First-principles data

Task: estimate the PBEsol result for Ta2AuZn [P4/mmm].
Answer: DOS near EF (about ±0.2 eV) 0.562 states/eV per atom, average Fermi velocity 5.439 10⁵ m/s, G_VRH 80.17 GPa, VRH-averaged elastic modulus E 211.4 GPa, elastic constant C11 312.7 GPa and elastic constant C12 108.2 GPa

Task: estimate the LDA result for V3Mo5 [P4/mmm].
Answer: DOS near EF (about ±0.2 eV) 0.577 states/eV per atom

Q: What does PBEsol give for SnSi4C [Imm2]?
A: The DOS near EF (about ±0.2 eV) is 0.243 states/eV per atom.

Q: What does HSE06 give for Pb7Sn3 [C2/m] (+1% biaxial strain in the (001) plane)?
A: The DOS near EF (about ±0.2 eV) is 0.448 states/eV per atom, the strain energy is 1.459 meV per atom and the average in-plane normal stress (+ tensile, − compressive) is 0.805 GPa.

Q: What does PBEsol give for Ca2Pd3Ga [R-3m]?
A: The DOS near EF (about ±0.2 eV) is 0.398 states/eV per atom, the G_VRH is 38.87 GPa, the VRH-averaged elastic modulus E is 103.1 GPa, the elastic constant C11 is 169.2 GPa, the elastic constant C12 is 58.54 GPa and the elastic constant C13 is 64.36 GPa.

Task: estimate the r2SCAN result for hcp Co [P63/mmc] (+4.5% shear strain between [1-100] and [0001]).
Answer: DOS near EF (about ±0.2 eV) 0.612 states/eV per atom, average Fermi velocity 4.009 10⁵ m/s and spin polarization ratio near the Fermi energy -59.40 %

Task: estimate the HSE06 result for Nb2PtAl3 [Cmmm].
Answer: DOS near EF (about ±0.2 eV) 0.227 states/eV per atom

Task: estimate the r2SCAN result for Ca3Li2Al [P4/mmm].
Answer: DOS near EF (about ±0.2 eV) 0.678 states/eV per atom, direction-averaged Drude plasma frequency 4.484 eV, Drude ħω_p (ab-plane component) 4.736 eV, c-axis Drude plasma frequency 3.934 eV, product of resistivity and electron mean free path, averaged over directions 15.36 10⁻¹⁶ Ω m² and basal-plane ρλ 13.62 10⁻¹⁶ Ω m²

Q: What does rSCAN give for D022 tantalum trialuminide (+1.5% shear strain between [100] and [001])?
A: The DOS near EF (about ±0.2 eV) is 0.149 states/eV per atom, the strain energy is 1.241 meV per atom and the tangential stress is 1.699 GPa.

Task: estimate the LDA result for Ca3Zn2Ga [P4/mmm] (+0.5% biaxial strain in the (100) plane).
Answer: DOS near EF (about ±0.2 eV) 0.550 states/eV per atom

Task: estimate the r2SCAN result for CaLiAuAl [Cmc21] (on the lattice of CaMgAuAl).
Answer: DOS near EF (about ±0.2 eV) 0.428 states/eV per atom

Task: estimate the N12 result for BaNiZn [P63/mmc].
Answer: DOS near EF (about ±0.2 eV) 0.506 states/eV per atom

Task: estimate the HSE06 result for ordered Hg0.5Zn0.5PbAs2 [I-4].
Answer: DOS near EF (about ±0.2 eV) 0.022 states/eV per atom

Task: estimate the r2SCAN result for TaW5 [Cmmm].
Answer: DOS near EF (about ±0.2 eV) 0.341 states/eV per atom

Task: estimate the TM result for TiV2C2 [R-3m].
Answer: DOS near EF (about ±0.2 eV) 0.342 states/eV per atom

Q: What does LDA give for ScMnPt2 [I4/mmm] (on the lattice of TiMnPt2)?
A: The DOS near EF (about ±0.2 eV) is 0.596 states/eV per atom, the average Fermi velocity is 3.564 10⁵ m/s, the spin polarization ratio near the Fermi energy is -47.27 % and the maximum local spin moment is 3.473 Bohr magnetons.